[r²SCAN] double perovskite Sr2DyNbO6 (remark: 4f moments left out): net magnetic moment μ = 0.00 μB per atom